| crystal | space group | method | result |
|---|---|---|---|
| monoclinic BiLuH2O2S2 | Pm, No. 6 | PBEsol | ΔEf -1.45 eV atom⁻¹ |
| monoclinic AlGaIn4As6 | Cm, No. 8 | r2SCAN+D3(BJ) | harmonic average of the effective mass of holes over crystal directions 0.083 m0 |